Simulation summary

According to HSE06, KHgO3C3N3 (Pnma, orthorhombic) has a computed band gap of 4.77 eV. According to HSE06, MoTiHgO6 (P3, trigonal) has a computed lowest direct bandgap of 3.30 eV, a computed band gap including spin-orbit coupling of 2.98 eV and a computed SOC-corrected minimum direct gap of 3.25 eV. According to r2SCAN+rVV10 shifted to the HSE06 gap, PdFr2Cl5 (P4/mmm, tetragonal) has an ordinary refractive index at 589 nm of 1.93 and a refractive index n_c at 589 nm of 0.53. At the r²SCAN level, CrW6Ti (P4/mmm, tetragonal) shows a Ti 3d electron count per atom (filled states) of 2.9, an E_F-referenced center of mass of the occupied Ti 3d partial DOS of -1.83 eV, a W 5d electron count per atom (filled states) of 5.0, an E_F-referenced center of mass of the occupied W 5d partial DOS of -2.70 eV, a Cr 3d electron count per atom (filled states) of 5.2 and an E_F-referenced center of mass of the occupied Cr 3d partial DOS of -1.95 eV. At the r2SCAN+rVV10 level, defect chalcopyrite mercury indium selenide shows a m_e* (DOS) of 0.12 mₑ, an effective density of states for electrons at T = 300 K of 1e+18 per cm³, a spacing of the two lowest CBs of 1.79 eV, an effective hole mass of 0.64 mₑ, a valence-band density-of-states effective mass of 1.4 mₑ and a N_V (300 K) of 4e+19 per cm³. According to r²SCAN, RhCs3F7 (P4/mbm, tetragonal) has a VBM offset between the two spin channels of 0.25 eV and an energy of the other spin channel's band edge above the conduction band minimum of 2.42 eV. At the r2SCAN+rVV10 level, CdMgSe2 (I-42d, tetragonal) shows a Se-site V_zz of -7.26 ×10²¹ V/m² and a quadrupole asymmetry parameter for selenium of 0.84. According to r²SCAN, Pd2Mg3Y2 (C2/m, monoclinic) has an unscreened Drude plasma frequency ħω_p of 4.20 eV, a smallest principal value of unscreened ħω_p of 3.43 eV, an energy of the lowest-lying plasmon of 10.82 eV, a plasmonic FOM (−Re ε/Im ε) at 633 nm of 0.90, a percentage of solar radiation absorbed by an opaque slab of 32 % and a daylight transmittance of a 10 nm film of 39 %. At the r²SCAN level, Sn12MgLa3 (P4/mmm, tetragonal) shows a bulk modulus B of 57 GPa. At the r2SCAN+rVV10 level, PuLi2Cs2Te4 (C2/m, monoclinic) shows a formation energy from the elements of -1.28 eV per atom. According to r²SCAN, In3Pt2La3 (P-62m, hexagonal) has a D(E_F) of 0.65 per eV per atom. According to r²SCAN, Ir2Sc4Si (R-3m, rhombohedral) has an interband imaginary permittivity ε″ at 0.5 eV of 31, an interband imaginary permittivity ε″ at 0.75 eV of 19, an interband imaginary permittivity ε″ at 1 eV of 24, an interband imaginary permittivity ε″ at 1.25 eV of 28, an interband imaginary permittivity ε″ at 1.5 eV of 26 and an interband imaginary permittivity ε″ at 2 eV of 16. At the r2SCAN+rVV10 level, GaTh4Se3 (Pm-3m) shows a computed band gap of 0.00 eV. According to r²SCAN, Au2PtPd6 (C2/m, monoclinic) has a log-log slope of magnetic moment versus volume of 2.04 and an incompressibility K of 183 GPa. According to r²SCAN, LaScPt2 (Amm2) has an unscreened Drude plasma frequency ħω_p of 4.03 eV, a smallest principal value of unscreened ħω_p of 2.81 eV, an energy of the lowest-lying plasmon of 12.15 eV, a percentage of solar radiation absorbed by an opaque slab of 47 %, a daylight transmittance of a 10 nm film of 28 % and an energy width ΔE of the hyperbolic window of 0.00 eV. At the r²SCAN level, Ga5CoSm (P4/mmm, tetragonal) shows a reflectance trough wavelength of 630 nm and a minimum reflectance of the dip of 52 %. At the r2SCAN+U+rVV10 level, TiPb2CsCl8 (P-1, triclinic) shows a Ti-site V_zz of 8.06 ×10²¹ V/m², a quadrupole asymmetry parameter for titanium of 0.33, a Ti quadrupolar coupling constant C_Q (absolute value) of 48.1 MHz and a position of the highest-frequency peak in the titanium NQR spectrum of 10.2 MHz. According to r²SCAN, Sr2LaIn (P4mm) has a mean Bader basin volume V_Bader of Sr of 35.4 Å^3, a mean Bader basin volume V_Bader of La of 46.6 Å^3 and a mean Bader basin volume V_Bader of In of 50.2 Å^3. According to r²SCAN, GaPtNb (P6_3/mmc, hexagonal) has a Re(ε) at 633 nm of -0.84 and a dielectric loss factor ε″ at 633 nm wavelength of 18. At the r2SCAN+rVV10 level, C3H4BN2Cl3 (P-1, triclinic) shows an energy spacing of the two uppermost valence bands of 0.10 eV. At the r²SCAN level, Pd3NiTiZrHfAs4 (Pm, monoclinic) shows an As 4p PDOS at E_F (states/eV/As atom) of 0.064. According to r²SCAN, InZn2Au4 (Cmcm, orthorhombic) has an interband imaginary permittivity ε″ at 0.5 eV of 152, an interband imaginary permittivity ε″ at 0.75 eV of 73, an interband imaginary permittivity ε″ at 1 eV of 39, an interband imaginary permittivity ε″ at 1.25 eV of 29, an interband imaginary permittivity ε″ at 1.5 eV of 28 and an interband imaginary permittivity ε″ at 2 eV of 18. At the r2SCAN+U+rVV10 level, CoCuTlCl5 (P1, triclinic) shows an energy above the hull (EAH) of 49 meV atom⁻¹, a D_calc of 4.27 g/cc and a formation energy with SOC of -0.899 eV per atom. According to r²SCAN, Ga2Sc6ON (Fm-3m, cubic) has a D(E_F) of 0.53 per eV per atom.